compound & space group & case & functional & isotropic hyperfine parameter a for ¹⁷O [MHz] & ¹⁷O anisotropic HFCC A_aniso (A∥ = A_iso + 2A_aniso) [MHz] & ¹⁷O nuclear quadrupole coupling e²Qq/h [MHz] & integrated spin magnetization in the atom's Voronoi volume [electrons] \\
\hline
alpha-Al2O3 & R-3c, rhombohedral & substitutional calcium on the aluminum site (Ca_Al), charge +1, spin 1, about C1 symmetry, nucleus: O with 3 Al at 1.87 to 1.96 Å, 1 O at 2.13 Å and 1 Ca at 2.16 Å, 2.13 Å from the atom with the most spin & PBEsol on HSE06 geometries & -21.1 & -30.9 & -5.22 & 0.383 \\